BrPbS₂Sb(1 0 0) slab in C2/m, 6.8 Å slab by GGA-PBEsol -> surface energy σ 0.35 J/m²
SiTi(101̄0) slab in P6₃/mmc, 5.9 Å slab by r²SCAN (remark: doubtful: it includes the strain energy of another functional's geometry) -> surface energy σ 1.44 J/m²
BCr(0 0 1) slab in Cmcm, 4.3 Å slab by DFT-LDA (remark: doubtful: it includes the strain energy of another functional's geometry) -> surface energy σ 4.54 J/m²
PtNiAl2 in Pmn21, (100) surface, 4.1 Å film by GGA-PBE -> surface energy σ 1.64 J/m²